Calculations on a neutral In-site vacancy (next to 3 As and 1 S) in In$_5$As$_3$S$_3$ (Pm) (33-atom cell, from the pure elements) with DFT (r2SCAN) yield a defect formation energy of 3.8 eV.

With r²SCAN+SOC, we obtain for a neutral In-site vacancy (site 1 of 2) in CaIn$_6$Sn (P4/mmm) (32-atom cell, from the pure elements) (remark: doubtful: it includes the strain energy of another functional's geometry) a defect formation energy of 0.5 eV.

With N12, we obtain for a neutral Ru-site vacancy in Zr$_4$Ru (I4/m) (25-atom cell, Ru-rich) (remark: doubtful: it includes the strain energy of another functional's geometry) a defect formation energy of 2.2 eV.

Calculations on a neutral Ge vacancy in UGeO4 (I41/a) (24-atom cell, from the pure elements) with DFT (PBEsol) yield a defect formation energy of 0.0 eV.

Calculations on a neutral C vacancy (site 1 of 2) in Ge6C (R3m) (42-atom cell, C-rich) with hybrid DFT (HSE06) (remark: doubtful: it includes the strain energy of another functional's geometry) yield a defect formation energy of -1.9 eV.

With DFT (PBEsol), we obtain for a neutral Ga vacancy in Mg2In3GaO8 (R-3m) (56-atom cell, from the pure elements) a defect formation energy of 8.9 eV.

With MACE-MPA-0+D3(BJ) (machine-learned potential), we obtain for a neutral O-site vacancy (6-fold site) in promethium sesquioxide (P$\bar{3}$m1) (30-atom cell, O-rich) a defect formation energy of 6.2 eV.

With DFT (PBEsol), we obtain for a neutral Au-site vacancy in MgYAu$_2$ (P4/mmm) (32-atom cell, from the pure elements) a defect formation energy of 1.6 eV.

With r²SCAN+D3(BJ), we obtain for a neutral Te interstitial in Hf$_5$Se$_7$Te$_3$ (Cm) (30-atom cell, from the pure elements) a defect formation energy of 2.3 eV.

With r²SCAN+D3(BJ)-ATM, we obtain for a neutral O interstitial in SrAuP (I-4m2) (30-atom cell, from the pure elements) (remark: doubtful: it includes the strain energy of another functional's geometry) a defect formation energy of -2.9 eV.

With MS-PBEl, we obtain for a neutral V-on-Ag antisite (site 1 of 2) in VPd12Ag3 (P4/mmm) (32-atom cell, from the pure elements) (remark: doubtful: it includes the strain energy of another functional's geometry) a defect formation energy of -1.3 eV.

Calculations on a neutral Pt-site vacancy (site 5 of 5) in Ru$_2$Pt$_5$AgAl$_7$ (Cm) (45-atom cell, from the pure elements) with AM05 (remark: doubtful: it includes the strain energy of another functional's geometry) yield a defect formation energy of 2.2 eV.